First-principles data

(110) facet of CuCl, reaction Cu* + Cl* + Htfac(g) → Cu vacancy + Cu(tfac)(g) + HCl(g) (tfac = trifluoroacetylacetonate) at a top Cu atom (originally bonded to 3 Cl), simulation cell with a 1.60 nm² cross-section parallel to the surface by rev-vdW-DF2//r2SCAN+rVV10 (remark: r2SCAN+rVV10 missed its lab check on which materials etch; the whole slab distorted, so it may not be the real surface) → total reaction energy per atom removed 2.67 eV
bare Mo(110), O atom (bonded to H and C, and to Mo of the surface) of intact adsorbed 2,2,6,6-tetramethyl-3,5-heptanedione (enol), coverage 0.65 per nm² by RPBE ΔSCF on r2SCAN+rVV10 geometries (remark: not checked against measurements) → core-level O 1s binding-energy shift (relative to O bonded to H and C in gaseous Hthd, after adding the adsorbate-free surface's work function) -0.20 eV
(-111) face of monoclinic-phase ZrO2 hydroxylated to 2.3 terminal and 2.3 bridging OH nm⁻² with 2.3 coadsorbed H2O nm⁻², surface O atom (bonded to H and Zr, and to Ga of the adsorbate; level with the adsorbate-free surface's top heavy atom; one of 2 alike) beside the adsorbed product of the step O-H* + GaMe3 → O-GaMe2* + CH4, adsorbed at an areal density of 0.75/nm² by r2SCAN+rVV10 (remark: the product may have lower forms) → O–H bond length 0.97 angstrom, O–Zr bond length 2.20 angstrom, length of the O-Ga bond to the adsorbed species 1.93 angstrom
gaseous TeOF2, name: difluorooxotellurium by G0W0@ωB97X-D3(BJ)//ωB97X-D3(BJ) (remark: not checked against measurements) → binding energy of occupied level 8 counted down from the HOMO, degenerate levels counted once 16.8 eV, binding energy of occupied level 9 counted down from the HOMO, degenerate levels counted once 17.5 eV, binding energy of occupied level 10 counted down from the HOMO, degenerate levels counted once 21.4 eV, binding energy of occupied level 11 counted down from the HOMO, degenerate levels counted once 29.8 eV, binding energy of occupied level 12 counted down from the HOMO, degenerate levels counted once 37.2 eV
gas-phase dissociative ionization e⁻ + PtMe3(NH2) → PtMe3 + NH2⁺ + 2 e⁻ by ωB97M-V//ωB97X-D3(BJ) (remark: not checked against measurements) → thermochemical threshold at 0 K 13.64 eV
SiBr2I adsorbed on the (110) facet of tetragonal-phase MoSi2 terminated by molybdenum and silicon by rev-vdW-DF2 → Bader charge on the adsorbate (net) -0.55 e, ΔWF on adsorption, 1.25 nm² per adsorbate 0.43 eV, harmonic ν_max of the adsorbate 419 cm^-1
non-crystalline In-Ga oxide of metal composition In:Ga = 3:1, O atom (bonded to 3 In and 1 Ga; 3.08 Å from the defect) at interstitial H (charge -1; as H on metal; nearest metals In at 1.8 Å, In at 2.3 Å, Ga at 2.4 Å, Ga at 2.6 Å and Ga at 2.9 Å) by r²SCAN (remark: such values missed their lab check; a learned potential made the glass; it may ionize in a larger cell; usually not the lowest form at this charge) → ¹⁷O C_Q -2.35 MHz, η (EFG) 0.61
m-hafnium(IV) oxide, H–vacancy complex (H_{i}–v_{Hf}), net magnetization 1 μB (q = -2), 0 μB (q = -3) by HISS + one-dimensional multiphonon theory with HSE06 coupling (remark: one charge is never the lowest (negative U); the host also self-traps holes; from an extrapolated curve; near or past the s-wave limit, so it only shows fast capture; depends on where the coupling is taken; such values missed their lab check badly, and real capture can be far faster) → direct NMP hole capture cross section, 300 K, charge state -3 9.7e-14 cm²
InGaZnO4 (indium gallium zinc oxide) (P2/m), vacancy–Sn complex (v_{Ga}–Sn_{Ga}), ordered cations, spin moment of 1 μB in the +1 charge state and 2 μB in the 0 charge state, with the +1 state in a metastable geometry by HISS (remark: may be a broken-symmetry spin state; one charge is never the lowest (negative U); the spin is unsure) → mass-weighted structural difference ΔQ = (Σ mi ΔR_i²)^½ between charge states +1 and 0 3.05 amu^½ Å, max. atomic displacement, +1/0 0.16 angstrom
amorphous In-Ga-Zn oxide (In:Ga:Zn = 1:1:4), O atom (neighbours Ga at 1.85 Å (which has 4 O), Zn at 1.93 Å (5 O), Zn at 1.93 Å (4 O)), defect-free, quenched sample 5, 1 eV broadening, energy scale calibrated to ZnO's measured peak by r2SCAN with a full core hole (remark: not checked against measurements; a learned potential made the glass) → O K-edge absorption cross section at the 1st of 4 peaks 1.10 Mb, O K-edge absorption cross section at the 2nd of 4 peaks 0.95 Mb, photoabsorption cross-section σ at the 3rd of 4 O K-edge peaks 0.52 Mb, photoabsorption cross-section σ at O K-edge peak 4 of 4 0.38 Mb
Ba/Zr co-doped SrTiO3 perovskite (1 Ba replacing Sr and 1 Zr replacing Ti per 8 f.u.), one quasi-random cell, stress-free, space group R3, pseudocubic axes a ≤ b ≤ c, single domain at 0 K and fixed strain by r2SCAN+rVV10 with PBEsol's Born charges and ε∞ (remark: this method missed its lab check; seems to include a switch that may be irreversible; the cell is polar, so this may be a frozen ferroelectric's response; omits the quantum motion that keeps real SrTiO3 non-polar) → c-axis relative permittivity between −1 and +1 MV/cm 229, dielectric polarization induced by a c-axis bias of 1 MV/cm of the stiffer polarity 5.95 μC/cm², volumetric energy density stored at a c-axis bias of 1 MV/cm of the stiffer polarity 2.69 J/cm³, induced dipole moment per unit volume at 1 MV/cm along +c or −c, whichever is dielectrically softer 34.35 μC/cm², Wst at 1 MV/cm (field along the softer of ±c) 6.89 J/cm³
non-crystalline In-Ga oxide of metal composition In:Ga = 1:1, O atom (bonded to 1 In and 2 Ga; 3.56 Å from the defect) at interstitial H (charge -1; as a hydroxyl; nearest metals Ga at 2.4 Å, In at 2.7 Å, In at 2.8 Å, Ga at 3.0 Å and Ga at 3.1 Å) by r²SCAN (remark: not checked against measurements; a learned potential made the glass; it may ionize in a larger cell; metals trap two of the electrons, and in HSE06 such forms are almost never as stable as charge +1; without the cell's charged background, about 0.2 eV higher per unit of positive charge; with the core hole its sign may differ) → initial-state O 1s binding energy relative to the average for oxygen in the defect-free film 0.40 eV, initial-state chemical shift of the O 1s XPS binding energy from the same atom's defect-free value 0.11 eV
wurtzite gallium mononitride (P6_3mc), vacancy–P complex (v_{N}–P_{N}), charge state -1, Cs symmetry by RPBE at r2SCAN's lattice → interatomic distance d_P–Ga from the defect P, averaged over 4 adjacent Ga atoms 2.246 angstrom
HfO2/SiO2 on a (001)-oriented silicon substrate, added P atom (bonded to 1 O at 1.63 Å and 2 Si at 2.31 Å; 0.4 Å into the Si from the Si/SiO2 interface at the channel's lower face) at a Si dangling bond (backed by two Si and one O) with P in place of the Si (charge 0; 0.4 Å into the Si from the Si/SiO2 interface at the channel's lower face) in a stack by HSE (remark: one small model of the interface) → net charge on P from ground-state IAO population analysis 0.36 e
α-cristobalite SiO2(101) with 4.9 single silanols per nm², etch step (*O)3SiF + H2O(g) → (*O)2SiF(OH) + *OH (H2O breaking the Si-O back bond; biaxially strained by -4%), 1.50 nm² cell by HSE06-D3(BJ)//r2SCAN+rVV10 → computed gap between the highest occupied and lowest unoccupied levels of the thin slab before reaction, including surface states 7.91 eV, highest occupied level of the slab relative to the vacuum level before reaction -9.23 eV, energy of the lowest unoccupied state of the initial slab, referenced to vacuum -1.33 eV, computed gap between the highest occupied and lowest unoccupied levels of the thin slab at the TS, including surface states 7.81 eV, computed electronic gap of the thin slab model with surface-bound products, counting surface states 8.02 eV
the aqueous cleavage of the Si-F bond of Si(SiH3)3-F (a cluster model of silicon after a halogen's etch) by acid hydrolysis with H3O⁺, 4 further explicit waters, etchant at 1 mol/L, associative path by ωB97M-V/SMD//B3LYP-D4 (remark: this method missed its lab check; rough, as its top isn't a saddle; probably too high, as the hydronium must stay beside the bond) → ΔG‡ component at 25 °C from the electronic energy in vacuum 71.0 kJ mol⁻¹, continuum solvation term of the activation Gibbs energy ΔG‡ at 25 °C -51.6 kJ mol⁻¹, contribution of the zero-point energy change to the free energy of activation at 25 °C 1.6 kJ mol⁻¹, thermal correction to ΔH‡ at 25 °C (ZPE not included) 4.5 kJ mol⁻¹, entropic contribution (−TΔS‡) to the Gibbs free energy of activation at 25 °C 43.9 kJ mol⁻¹
non-crystalline In–Ga–Zn oxide with [In]:[Ga]:[Zn] = 1:2:1, O atom (bonded to 3 Ga and 1 Zn; 2.72 Å from the defect) at an O vacancy holding two H (charge 0; as two H on metals; the missing O was bonded to 2 Ga and 1 Zn; nearest metals Ga at 1.7 Å, Zn at 2.6 Å, Ga at 2.6 Å, Ga at 3.1 Å and Ga at 3.1 Å) by r²SCAN (remark: such values missed their lab check; a learned potential made the glass; includes a lasting rearrangement of the glass) → ¹⁷O C_Q 4.03 MHz, η (EFG) 0.01
amorphous In-Ga-Zn oxide (In:Ga:Zn = 5:1:3), In atom (with a share of the trapped electrons; neighbours O at 2.14, 2.21, 2.25, 2.35 and 2.48 Å; nearest metal In at 2.84 Å; 2.5 Å from the defect) at interstitial H (charge -1; as a hydroxyl; nearest metals In at 2.5 Å, In at 2.5 Å, Zn at 2.5 Å, In at 2.6 Å and In at 2.7 Å) by r2SCAN ΔSCF (remark: not checked against measurements; a learned potential made the glass; it may ionize in a larger cell; metals trap two of the electrons, and in HSE06 such forms are almost never as stable as charge +1; includes a lasting rearrangement of the glass; without the cell's charged background, about 0.2 eV higher per unit of positive charge) → In 3d core-level shift (CLS) from the mean In binding energy in the pristine film -0.67 eV
non-crystalline In-Zn oxide of metal composition In:Zn = 1:2, O atom (bonded to 4 Zn; 3.82 Å from the defect) at an O vacancy with one H 2.5 Å away (charge -1; as H on metal; the missing O was bonded to 1 In and 3 Zn; the metals nearest to the vacant site are In at 1.6 Å, Zn at 1.8 Å, Zn at 1.8 Å, Zn at 2.1 Å and In at 3.4 Å) by HSE06 on r2SCAN geometries (remark: such values missed their lab check; a learned potential made the glass; it may ionize in a larger cell; metals trap two of the electrons, and in HSE06 such forms are almost never as stable as charge +1) → ¹⁷O C_Q 2.83 MHz
the reaction Al(N(CH3)3)* → Al* + N(CH3)3* on Al-terminated Ni2Al3(10-11) by r2SCAN+rVV10//rev-vdW-DF2 (remark: the same calculation in rev-vdW-DF2 missed its lab check) → Ea from the adsorbed reactant 0.83 eV
wurtzite AlN (P63mc), Ge on Al's site next to Si on Al's site, charge -2, Cs symmetry by RPBE at r2SCAN's lattice → shortest Si–N bond length at the defect (72-site supercell, single k-point) 1.671 angstrom
amorphous Ga2O3, metal with a share of the trapped electrons at interstitial H (charge -1; with two electrons trapped on metals) by r2SCAN ΔSCF (remark: not checked against measurements; a learned potential made the glass; without the cell's charged background, about 0.2 eV higher per unit of positive charge; some sites may ionize in a larger cell; most sites include a lasting rearrangement of the glass) → ΔEB(Ga 2p) relative to the Ga average in the defect-free film (mean of 60 sites where the atom is Ga) -0.58 eV, minimum Ga 2p core-level binding-energy shift over 60 Ga sites (relative to the Ga mean in the defect-free film) -1.69 eV, XPS binding-energy shift of Ga 2p from the gallium average in the defect-free film (highest value among 60 sites where the probed atom is Ga) 0.24 eV, Ga 2p ⟨ΔEb⟩ over the 45 sites with bonds to 3 O (zero at the mean Ga binding energy of the film without defects) -0.58 eV, Ga 2p ⟨ΔEb⟩ over the 14 sites with bonds to 4 O (zero at the mean Ga binding energy of the film without defects) -0.61 eV
zincblende cadmium(II) telluride (F-43m), Ti at an interstitial site (Ti_{i}) by r2SCAN+rVV10 with HSE06 band edges (remark: a lower state may be missing) → ZPL for capture of a valence-band hole (initial charge state +1) 1.00 eV, reorganisation energy λ for hole capture by a centre of charge +1 0.20 eV, mean phonon energy ħω for hole capture at q = +1 15 meV, Huang–Rhys factor (lower bound) for hole capture in the +1 charge state 13.1, classical barrier for nonradiative hole capture in charge state +1 0.78 eV, free-to-bound emission linewidth at 300 K (hole capture in charge state +1) 0.24 eV
polar Pca2₁ phase of Hf0.5Zr0.5O2 with 12.5 cat.% Ho and compensating vacancies on 3.12% of O sites, fully relaxed, single Hf14Zr14Ho4O62 SQS by GGA-PBEsol → mean strain-clamped static permittivity, electronic plus ionic 25.7, κ along the long axis a (static, fixed strain) 21.7, static dielectric tensor component ε22 at constant strain 25.9, static dielectric constant along the polar c axis at fixed strain 29.6
alpha-Al2O3 (R-3c), interstitial Ta, charge +1, spin 1, about S6 symmetry, nucleus: O with 4 Al at 1.84 to 1.98 Å, 4.29 Å from the atom with the most spin, mean of 6 alike by DD-PBE0 on HSE06 geometries (remark: the sign means little, as η is near 1) → ¹⁷O quadrupole coupling constant 2.21 MHz
Ru (P63/mmc), free-standing 1.17 nm thick (10-10) film, 10 atomic layers, both faces Ru-terminated and cut 0.78 Å above the next layer, with 8.7 Cl atoms/nm² adsorbed in an ordered layer on the top face, 300 K, current along [1-210] by RPBE on rescaled r2SCAN geometries (remark: not checked against measurements; functionals differ widely on its moments; the adsorbed atoms are so close that they probably repel and overlap) → ballistic conductance per unit width for a Fermi level shift of -0.2 eV 18.6 G₀/nm, ballistic conductance per unit width for a Fermi level shift of -0.1 eV 17.6 G₀/nm, ballistic conductance per unit width for a Fermi level shift of +0.1 eV 18.2 G₀/nm, ballistic conductance per unit width for a Fermi level shift of +0.2 eV 19.2 G₀/nm
interstitial O in amorphous In-Ga-Zn-O with an In:Ga:Zn atomic ratio of 2:1:2, at a site where it rests at charge 0 as a peroxide ion, with O bonded to Zn at 2.10 Å, In at 2.20 Å, In at 2.23 Å, and O bonded to In at 2.30 Å, In at 2.41 Å, In at 2.44 Å by HISS (remark: a learned potential made the glass; not checked against measurements, and a related check on crystals missed; one site in one model) → (0/2-) level's depth below the conduction band minimum 1.35 eV, (0/2-) level relative to the valence band maximum 1.95 eV
reaction HfCp(NH)Cl2* → HfCpCl2* + NH* on Hf/N-terminated HfN(100) by optB88-vdW//rev-vdW-DF2 (remark: this method puts whole depositions too far uphill) → ΔEr (each adsorbed species calculated separately) 1.33 eV
non-crystalline In-Ga oxide of metal composition In:Ga = 1:2, Ga atom (bonded to 4 O at 1.82 to 1.89 Å), sample 3, generated by quenching, no defect introduced by r²SCAN (remark: such values missed their lab check; a learned potential made the glass) → ⁷¹Ga NMR quadrupolar coupling parameter C_Q 20.2 MHz, η (EFG) 0.27
the reaction 1/2 [ScBr3]2(g) + 5/4 Si2H6(g) → ScSi(s) + 3/2 SiBr2(g) + 15/4 H2(g) by rev-vdW-DF2 (remark: this method missed its lab check, putting depositions too far uphill) → ΔE_rxn (electronic) 2.93 eV, reaction free energy at 200 °C with each gas at 1 bar 0.81 eV, reaction free energy at 300 °C with each gas at 1 bar 0.41 eV, reaction free energy at 400 °C with each gas at 1 bar 0.01 eV
bixbyite In2O3 (Ia-3), As on O's site, charge +2, spin 1/2, about C1 symmetry, nucleus: O with 4 In at 2.12 to 2.25 Å, 2.95 Å from the atom with the most spin by r2SCAN on HSE06 geometries (remark: this charge is never the stable one; in a test radical the isotropic part was over 25% off the all-electron value) → a_iso(¹⁷O) -19.4 MHz, uniaxial hyperfine constant b of the oxygen-17 nucleus (A∥ = a + 2b) -9.90 MHz
gaseous GeO2, name: germanium dioxide by binary-encounter-Bethe (BEB) theory on G0W0 levels//ωB97X-D3(BJ) (remark: this method missed its lab check) → maximum total electron-impact ionization cross section 6.12 Å²